DFT results

* Ca6Ti6GeF40 (P-1): r2SCAN+U crystallographic density Dx 2.62 g/cm³, formation energy with respect to competing phases 27 meV atom⁻¹
* ordered SrCd0.5Zn1.5 (Imm2): r2SCAN crystallographic density Dx 5.03 g/cm³, formation energy with respect to competing phases 21 meV atom⁻¹, cohesive energy 1.77 eV per atom, DOS at the Fermi level 0.70 per eV per atom